formula; system; method; remark; result
substrate-free HfO₂ film with a thickness of 2 cation layers, cut parallel to the (111) plane of the polar Pca21 crystal; polar axis along c, 4 H₂O adsorbed on each surface per 45 Å² cell; r²SCAN+rVV10; "not checked against measurements; includes the effect of the field from its faces' net charge"; "slab energy in excess of the bulk crystal and free H₂O at 0 K, divided by the total area of both surfaces -0.266 J/m2; E − E_ref (ref.: bulk monoclinic P21/c with isolated H₂O at 0 K) -141.6 meV per cation"
6-cation-layer free-standing (0001) slab of hexagonal wurtzite AlN (P63mc); 2 each of Cl⁻ and H⁺ adsorbed on the positive and negative surfaces, respectively, per 2×2 cell of 33 Å²; PBEsol on r²SCAN+rVV10 geometries; "not checked against measurements; includes the effect of the field from its faces' net charge"; "slab energy in excess of the bulk crystal and free HCl at 0 K, divided by the total area of both surfaces 0.897 J/m2; ΔE vs. bulk WZ (P63mc) + free HCl at 0 K 155.5 meV per cation; reaction energy ΔE per +/− charge pair deposited on the surfaces of the adsorbate-free slab, with HCl as reactant (negative if downhill) -5.646 eV"
substrate-free ZrO₂ film with a thickness of 8 cation layers, cut parallel to the (001) plane of the polar Pca21 crystal; polar c axis, in-plane lattice parameters relaxed, as-cut surface areas, clean surfaces, faces labeled by the as-cut polarization; r²SCAN on r²SCAN+rVV10 geometries; "not checked against measurements; the film left that phase as it relaxed, and what it became depends on the search"; "surface excess energy per unit area relative to the parent crystal, averaged over both sides 1.212 J/m2; excess energy over the monoclinic bulk crystal (space group P21/c) 302.4 meV per cation; vacuum level offset ΔE_vac (positive polar face minus negative polar face) 0.00 eV"
a free-standing (111) film of 5 cation layers cut from polar orthorhombic (Pca21) Hf0.5Zr0.5O2; polar axis c, Hf and Zr in alternate planes, in-plane lattice relaxed, with areas as cut, bare; one-shot HSE06 on r²SCAN+rVV10 orbitals and geometries; "not checked against measurements; includes the effect of the field from its faces' net charge"; "surface excess energy per unit area relative to the parent crystal, averaged over both sides 1.257 J/m2; excess energy over the monoclinic bulk crystal (space group P21/c) 422.1 meV per cation"
10-cation-layer free-standing (0001) slab of hexagonal wurtzite ZnO (P63mc); pristine surface; PBEsol on r²SCAN+rVV10 geometries; "not checked against measurements; the relaxation didn't fully converge; unsure, as the film's gap is nearly or fully closed in r2SCAN+rVV10; includes the effect of the field from its faces' net charge"; "surface excess energy per unit area relative to the parent crystal, averaged over both sides 1.800 J/m2; E_rel (ref. bulk WZ, P63mc) 203.0 meV per cation"